| crystal | symmetry | system | method | remark | result |
|---|---|---|---|---|---|
| the reaction SiCl4* → SiCl3* + Cl* on Si-terminated Mo3Si(110) precovered with 7.4 Cl per nm² | - | 1.35 nm² cell | harmonic transition-state theory on RPBE//rev-vdW-DF2 | the layer rearranges into a higher form than its reference, and a lower one may exist; may be too fast, as any rise to the separated fragments isn't counted; the reactant is unbound in this method, so this means little | log10 of the forward rate constant in s⁻¹ (200 °C) -18.8; log10 of the forward rate constant in s⁻¹ (300 °C) -13.4; log10 of the forward rate constant in s⁻¹ (400 °C) -9.7 |
| SF6 adsorbed on bare Ni(111) | - | coverage 1.20 per nm², intact | r2SCAN+rVV10 | at best metastable, as a reacted form is lower in r2SCAN+rVV10 | net Bader charge on the adsorbate -0.06 e; work function change on adsorption -0.20 eV; magnitude of the adsorbate's Hirshfeld spin moment 0.00 μB |
| aluminum nitride (AlN) | - | (Va_N + B_Al) complex, M_tot = 0 μ_B at q = +1, M_tot = 1 μ_B at q = 0 | HSE06 | such values missed their lab check | emission width at 0 K (hole capture at charge 0) 0.68 eV |
| a-InGaZnO (In:Ga:Zn = 10:1:1) | - | O atom (bonded to 4 In at 2.14 to 2.31 Å), quenched, defect-free, sample ID 5 | r2SCAN with semicore states | such values missed their lab check; a learned potential made the glass | quadrupole coupling C_Q of ¹⁷O 2.74 MHz |
| layered hexagonal (held flat) ZnO with Li on 25% of the cation sites and Ga on 25% of the cation sites | - | stress-free, one quasi-random Zn24Li12Ga12O48 cell | r2SCAN+rVV10 | - | mean Bader charge of Zn 1.31 e; mean Bader charge of Li 0.90 e; mean Bader charge of Ga 1.94 e; mean Bader charge of O -1.36 e |
| amorphous HfO2/amorphous In2O3 heterostructure | - | O atom (bonded to 4 Hf at 2.05 to 2.64 Å; 3.0 Å from the defect's centre; 5.6 Å into the amorphous HfO2 from the other interface) at an O vacancy with added F (charge +1; 5.5 Å into the amorphous HfO2 from the interface) in a stack | r2SCAN ΔSCF on HSE06 geometries | atoms' shifts narrowly missed their lab check; one small model of the interface; includes this model's interface dipole | core-level O 1s binding-energy shift (relative to the mean line inside the amorphous In2O3 without the defect) 0.20 eV |
| tungsten on the silicon site near the Si4O5N2/silicon(001) interface | - | z = 1.4 Å into a-Si4O5N2 (z = 0 at interface 2), bonding neighbors: 1 N, 3 O | TASK | one site in one model; includes a wider rearrangement of the stack; its rebonding leaves an atom further out short of a bond; the same calculation in HSE06 missed its lab check | effective correlation energy U (charge 0) 0.21 eV; effective correlation energy U (charge -1) 0.66 eV |
| TiAlN2 | I41/amd | interstitial S, another low site, S takes a site of N and pushes that atom out, S next to 3 Al and 3 Ti and 3 N, host N displaced off the lattice sites, 0.07 Å from the nearest ideal N site | r2SCAN+rVV10 on rescaled r2SCAN geometries | not checked against measurements; the small cell strains the interstitial, raising its energy | relative energy (above r2SCAN's most stable site, which has S next to 3 Al and 3 Ti and 2 N, host N displaced off the lattice sites; without zero-point energy) 0.10 eV |
| a-InGaZnO (In:Ga:Zn = 1:3:2) | - | Ga atom (with a share of the trapped electrons; neighbours O at 1.84, 1.85 and 1.90 Å; nearest metal Ga at 2.66 Å; 1.54 Å from the defect) at an O vacancy (charge 0; the missing O was bonded to 2 Ga and 1 Zn; nearest metals Ga at 1.5 Å, Ga at 1.6 Å, Zn at 1.9 Å, Ga at 3.5 Å and Zn at 3.5 Å) | r²SCAN | such values missed their lab check; a learned potential made the glass | quadrupole coupling C_Q of ⁷¹Ga 8.0 MHz; field-gradient asymmetry η 0.54 |
| near-interface N_O in an a-Al2O3/a-InGaZn4O7 stack | - | z = 0.0 Å into a-Al2O3 (z = 0 at interface 1), bonding neighbors: 2 Al, 2 Zn | TASK | one site in one model; a metastable level in HSE06; the glass itself may hold the carrier; not converged with the cell's size; the same calculation in HSE06 missed its lab check | transition level above valence band of amorphous InGaZn4O7 (+1/0) 0.83 eV |
| amorphous Ga2O3 | - | Ga atom (bonded to 5 O at 1.87 to 1.97 Å), defect-free, quenched sample 7 | r2SCAN with semicore states | such values missed their lab check; a learned potential made the glass; the sign means little, as η is near 1 | quadrupole coupling C_Q of ⁷¹Ga 13.7 MHz |
| a-InGaZnO (In:Ga:Zn = 5:1:6) | - | O atom (bonded to 1 In and 3 Zn; 3.92 Å from the defect) at interstitial H (charge +1; as a hydroxyl; nearest metals Zn at 2.5 Å, Zn at 2.5 Å, Zn at 2.5 Å, Zn at 2.6 Å and Zn at 2.8 Å) | LAK on r2SCAN geometries | such values missed their lab check; a learned potential made the glass; includes a lasting rearrangement of the glass | quadrupole coupling C_Q of ¹⁷O 1.38 MHz |